According to r2SCAN, CeIrAl4Ga2 in P4/mmm has a Voigt–Reuss–Hill shear modulus of 62.99 GPa, a polycrystalline Young's modulus (Hill) of 157.6 GPa, a second-order elastic constant C11 of 190.6 GPa, a second-order elastic constant C12 of 60.96 GPa, a second-order elastic constant C13 of 68.38 GPa and a second-order elastic constant C33 of 173.8 GPa.
At the PET-OMat-S (machine-learned potential) level, LiGe2P3 in Cm shows a Voigt–Reuss–Hill shear modulus of 23.51 GPa, a polycrystalline Young's modulus (Hill) of 60.70 GPa, a highest Gamma-point phonon wavenumber of the calculated cell of 499.3 1/cm, a total energy with respect to the Imm2-ordered phase of 57.82 meV per atom, a ν_VRH of 0.291 and a longitudinal acoustic velocity (polycrystalline average) of 4.931 km s⁻¹.
According to PET-OMat-S (machine-learned potential), Gd2PtAl4Si2 in I4/mmm, no. 139 has a Voigt–Reuss–Hill shear modulus of 55.96 GPa, a polycrystalline Young's modulus (Hill) of 139.9 GPa, a second-order elastic constant C11 of 164.9 GPa, a second-order elastic constant C12 of 53.75 GPa, a second-order elastic constant C13 of 53.58 GPa and a second-order elastic constant C33 of 189.6 GPa.
According to PET-OMat-S (machine-learned potential), NbMo4Co in F-43m (remark: not the ground state) has a Voigt–Reuss–Hill shear modulus of 41.93 GPa, a polycrystalline Young's modulus (Hill) of 117.0 GPa, a second-order elastic constant C11 of 222.6 GPa, a second-order elastic constant C12 of 167.7 GPa, a second-order elastic constant C44 of 55.70 GPa and a ν_VRH of 0.395.
At the MACE-MPA-0 (machine-learned potential) level, RuZr2N in Immm, no. 71 shows a Voigt–Reuss–Hill shear modulus of 40.95 GPa, a polycrystalline Young's modulus (Hill) of 112.3 GPa, a ν_VRH of 0.371, a longitudinal acoustic velocity (polycrystalline average) of 5.145 km s⁻¹, a vt (polycrystal) of 2.326 km s⁻¹ and a Debye temperature from elastic constants of 307.9 K.
At the PET-OMat-S (machine-learned potential) level, Mo2NiCuAl6 in Amm2, no. 38 shows a Voigt–Reuss–Hill shear modulus of 47.24 GPa, a polycrystalline Young's modulus (Hill) of 126.4 GPa, a ν_VRH of 0.338, a longitudinal acoustic velocity (polycrystalline average) of 5.913 km s⁻¹, a vt (polycrystal) of 2.927 km s⁻¹ and a Debye temperature from elastic constants of 402.7 K.
According to MACE-MPA-0 (machine-learned potential), MnNi7 in P-6m2, no. 187 has a Voigt–Reuss–Hill shear modulus of 81.34 GPa, a polycrystalline Young's modulus (Hill) of 213.2 GPa, a second-order elastic constant C11 of 314.3 GPa, a second-order elastic constant C12 of 148.3 GPa, a second-order elastic constant C13 of 105.9 GPa and a second-order elastic constant C33 of 340.6 GPa.
According to PBEsol, AuBiTe in C2/c (remark: doubtful: it relaxed to a cell whose proportions differ from the given one's by over 8%) has a Voigt–Reuss–Hill shear modulus of 16.19 GPa, a polycrystalline Young's modulus (Hill) of 42.84 GPa, a ν_VRH of 0.323, a longitudinal acoustic velocity (polycrystalline average) of 2.383 km s⁻¹, a vt (polycrystal) of 1.219 km s⁻¹ and a Debye temperature from elastic constants of 135.3 K.
According to PET-MAD-S 1.6 (machine-learned potential), Pd2AuSn in Pmmm, no. 47 has a Voigt–Reuss–Hill shear modulus of 29.00 GPa, a polycrystalline Young's modulus (Hill) of 80.70 GPa, a ν_VRH of 0.392, a longitudinal acoustic velocity (polycrystalline average) of 3.546 km s⁻¹, a vt (polycrystal) of 1.497 km s⁻¹ and a Debye temperature from elastic constants of 196.2 K.
At the PET-MAD-S 1.6 (machine-learned potential) level, Mg3Hg2Te5 in I-4m2, no. 119 shows a Voigt–Reuss–Hill shear modulus of 11.32 GPa, a polycrystalline Young's modulus (Hill) of 30.78 GPa, a second-order elastic constant C11 of 55.20 GPa, a second-order elastic constant C12 of 21.05 GPa, a second-order elastic constant C13 of 32.56 GPa and a second-order elastic constant C33 of 45.68 GPa.
At the MEAM (force field) level, Fe9Co2Ni in P4/mmm shows a Voigt–Reuss–Hill shear modulus of 72.10 GPa, a polycrystalline Young's modulus (Hill) of 191.9 GPa, a second-order elastic constant C11 of 332.3 GPa, a second-order elastic constant C12 of 74.49 GPa, a second-order elastic constant C13 of 164.4 GPa and a second-order elastic constant C33 of 233.2 GPa.
According to PET-OMat-S (machine-learned potential), YPt5As in P4/mmm has a Voigt–Reuss–Hill shear modulus of 55.88 GPa, a polycrystalline Young's modulus (Hill) of 151.2 GPa, a second-order elastic constant C11 of 234.0 GPa, a second-order elastic constant C12 of 146.2 GPa, a second-order elastic constant C13 of 134.3 GPa and a second-order elastic constant C33 of 239.7 GPa.